DFT results

2H-MoS2 (P63/mmc) | hybrid DFT (HSE06) | calculated band gap E<sub>g</sub>: 1.47 eV